Task: estimate the rev-vdW-DF2 result for AgZnZr in P-62m (+2.4% shear deformation between [0001] and [1-100]).
Answer: N(E) within ~0.2 eV of EF 0.806 states/eV per atom

Task: estimate the DFT-HSE06 result for Pd6Si in P4/mmm.
Answer: N(E) within ~0.2 eV of EF 0.314 states/eV per atom

Task: estimate the DFT (LDA) result for UFe2Si2 in I4/mmm (+1.5% biaxial strain in the (001) plane).
Answer: N(E) within ~0.2 eV of EF 0.865 states/eV per atom, largest single-site spin moment (m_max) 0.000 Bohr magnetons, strain energy per atom 7.991 meV atom⁻¹ and direction-averaged in-plane stress σip (positive for tension) 6.180 GPa

Task: estimate the DFT (LDA) result for β-BMo in Cmcm (+1% biaxial (100) strain at constant perpendicular cell length).
Answer: N(E) within ~0.2 eV of EF 0.474 states/eV per atom and mean Fermi speed 5.541 10⁵ m/s

Q: What does rVV10+SOC give for OPbTi3 in Pm-3m?
A: The N(E) within ~0.2 eV of EF is 1.192 states/eV per atom, the largest single-site spin moment (m_max) is 0.489 Bohr magnetons and the magnitude of the largest atomic orbital magnetic moment is 0.011 Bohr magnetons.

Q: What does rev-vdW-DF2 give for PtSe2Te4Ti2 in P-6m2 (in the unit cell of PtMo2Se2Te4)?
A: The N(E) within ~0.2 eV of EF is 0.827 states/eV per atom.

Task: estimate the DFT (LDA) result for GaCoF6 in R-3 (at 10 GPa).
Answer: N(E) within ~0.2 eV of EF 0.870 states/eV per atom, spin polarization near EF -99.40 % and largest single-site spin moment (m_max) 3.021 Bohr magnetons

Task: estimate the DFT-r2SCAN result for Al3Sb2Se in Immm (in the unit cell of Sc3Sb2Se).
Answer: N(E) within ~0.2 eV of EF 0.248 states/eV per atom, isotropic shear modulus μ (Hill approximation) 37.29 GPa, Hill Young's modulus EH 89.70 GPa, Poisson's ratio from the Hill-averaged bulk and shear moduli 0.203, vL (polycrystal) 4.614 km/s and polycrystalline transverse sound velocity 2.818 km/s

Q: What does DFT-r2SCAN give for Au2CuIn in I-4m2?
A: The N(E) within ~0.2 eV of EF is 0.283 states/eV per atom, the mean Fermi speed is 11.04 10⁵ m/s and the energy relative to the Pmmn phase is 10.60 meV atom⁻¹.

Q: What does DFT-HSE06 give for Al3Hf3Pd2 in P-62m (in the unit cell of Hf3Pd2In3)?
A: The N(E) within ~0.2 eV of EF is 0.448 states/eV per atom.

Q: What does DFT-HSE06 give for La2CuIrAs2O2 in P-4m2 (-4.5% biaxial strain in the (001) plane, other dimensions held)?
A: The N(E) within ~0.2 eV of EF is 0.305 states/eV per atom.

Q: What does OFR2 give for FO2Pd in C2221?
A: The N(E) within ~0.2 eV of EF is 0.479 states/eV per atom.

Q: What does MVS give for Ge5Nb2SiTa in C2?
A: The N(E) within ~0.2 eV of EF is 0.335 states/eV per atom.

Task: estimate the HSE03 result for YFe2NiGa4 in R-3m.
Answer: N(E) within ~0.2 eV of EF 0.355 states/eV per atom, spin polarization near EF -4.65 % and largest single-site spin moment (m_max) 2.887 Bohr magnetons

Q: What does PBEsol+SOC give for Co2FeGa in Fm-3m (under 4.5 GPa)?
A: The N(E) within ~0.2 eV of EF is 0.321 states/eV per atom, the largest single-site spin moment (m_max) is 2.713 Bohr magnetons and the magnitude of the largest atomic orbital magnetic moment is 0.051 Bohr magnetons.

Task: estimate the WC result for CaPdP in P63/mmc (+1% biaxial strain in the (10-10) plane).
Answer: N(E) within ~0.2 eV of EF 0.605 states/eV per atom

Task: estimate the DFT-r2SCAN result for B2 CoFe.
Answer: N(E) within ~0.2 eV of EF 0.342 states/eV per atom, mean Fermi speed 6.663 10⁵ m/s, spin polarization near EF -25.04 %, largest single-site spin moment (m_max) 3.096 Bohr magnetons and orbital moment of the most magnetic element 0.045 Bohr magnetons
In the lab, it shows an ordered moment of 2.8 μB (for Fe, ordered alloy, approximate, neutron diffraction and magnetization).

Q: What does rev-vdW-DF2 give for Ba2F2IrRhTa2 in P-4m2?
A: The N(E) within ~0.2 eV of EF is 0.814 states/eV per atom.

Task: estimate the revTPSS result for BiCu3O6 in Cmmm.
Answer: N(E) within ~0.2 eV of EF 0.862 states/eV per atom

Task: estimate the DFT-r2SCAN result for Cd4Cu2La3 in C2/m.
Answer: N(E) within ~0.2 eV of EF 0.737 states/eV per atom

Q: What does WC give for Nb2TaC2 in C2/c?
A: The N(E) within ~0.2 eV of EF is 0.382 states/eV per atom.

Q: What does DFT (LDA) give for GaNiPdRh in F-43m (under biaxial strain of +1% in the (001) plane)?
A: The N(E) within ~0.2 eV of EF is 1.201 states/eV per atom, the mean Fermi speed is 1.637 10⁵ m/s, the spin polarization near EF is -48.62 %, the largest single-site spin moment (m_max) is 0.453 Bohr magnetons, the strain energy per atom is 0.822 meV atom⁻¹ and the direction-averaged in-plane stress σip (positive for tension) is 1.131 GPa.

Q: What does DFT-HSE06 give for Al3LaMg4 in P4/mmm?
A: The N(E) within ~0.2 eV of EF is 0.334 states/eV per atom.

Q: What does DFT-HSE06 give for CoNi3Sn2 in P-3m1 (-1.2% biaxial strain in the (0001) plane)?
A: The N(E) within ~0.2 eV of EF is 0.432 states/eV per atom, the strain energy per atom is 5.034 meV atom⁻¹ and the direction-averaged in-plane stress σip (positive for tension) is -5.192 GPa.